β-phase Si3N4(0001) covered by 6.0 OH and 6.0 NH per nm², ethanol adsorbed, in-plane cell area 1.50 nm² by transition-state theory on rev-vdW-DF2//r²SCAN+rVV10 (remark: not checked against measurements; the slab has a lower form) → Arrhenius desorption activation energy of the intact molecule at 250 °C 0.62 eV, log10 of the rate constant for non-dissociative desorption in s⁻¹ at 150 °C 9.3, log10 of the rate constant for non-dissociative desorption in s⁻¹ at 250 °C 10.7, log10 of the rate constant for non-dissociative desorption in s⁻¹ at 350 °C 11.7, log10 of the rate constant for non-dissociative desorption in s⁻¹ at 450 °C 12.3
amorphous SiO2 with 4.1 OH/nm², MoCl5 adsorbed on a full inhibitor layer of butyl(dimethylamino)dimethylsilane (bound by SiMe2(nBu)(NMe2) + H* → SiC6H15* + C2H7N; 2.1 per nm²), less one molecule per cell,, in-plane cell area 1.45 nm² by transition-state theory on r²SCAN+rVV10 (remark: not checked against measurements; one patch of a glass that a learned potential made; the slab has a lower form; with estimated vibrations) → Arrhenius desorption activation energy of the intact molecule at 400 °C 0.53 eV, log10 of the attempt frequency for molecular desorption in s⁻¹ at 400 °C 16.5, log10 of the rate constant for non-dissociative desorption in s⁻¹ at 250 °C 11.4, log10 of the rate constant for non-dissociative desorption in s⁻¹ at 400 °C 12.6
bare W(110), (benzene)(1,3-cyclohexadiene)ruthenium adsorbed, 1.13 nm² cell by transition-state theory on r²SCAN+rVV10 (remark: crowded by its periodic images; the adsorbed molecule has a nearly broken bond) → Arrhenius desorption activation energy of the intact molecule at 250 °C 5.53 eV, log10 of the attempt frequency for molecular desorption in s⁻¹ at 250 °C 20.0, log10 of the rate constant for non-dissociative desorption in s⁻¹ at 150 °C -45.9, log10 of the rate constant for non-dissociative desorption in s⁻¹ at 250 °C -33.3, log10 of the rate constant for non-dissociative desorption in s⁻¹ at 350 °C -24.8, log10 of the rate constant for non-dissociative desorption in s⁻¹ at 450 °C -18.7
bare Ru(0001), HfCl4 adsorbed on a full inhibitor layer of 2,2,6,6-tetramethyl-3,5-heptanedione (enol) (bound by Hthd → C11H19O2* + ½ H2; 1.9 per nm²), less one molecule per cell,, 1.57 nm² cell by transition-state theory on rev-vdW-DF2//r²SCAN+rVV10 (remark: not checked against measurements; with estimated vibrations) → Arrhenius desorption activation energy of the intact molecule at 250 °C 2.40 eV, log10 of the rate constant for non-dissociative desorption in s⁻¹ at 150 °C -11.1, log10 of the rate constant for non-dissociative desorption in s⁻¹ at 250 °C -5.6, log10 of the rate constant for non-dissociative desorption in s⁻¹ at 350 °C -1.9
amorphous HfO2 with 6.7 OH/nm², methylsilane adsorbed, in-plane cell area 1.19 nm² by transition-state theory on ωB97M-V//r²SCAN+rVV10 (remark: not checked against measurements; one patch of a glass that a learned potential made) → Arrhenius desorption activation energy of the intact molecule at 250 °C 0.55 eV, log10 of the rate constant for non-dissociative desorption in s⁻¹ at 150 °C 9.0, log10 of the rate constant for non-dissociative desorption in s⁻¹ at 250 °C 10.3, log10 of the rate constant for non-dissociative desorption in s⁻¹ at 350 °C 11.1, log10 of the rate constant for non-dissociative desorption in s⁻¹ at 450 °C 11.7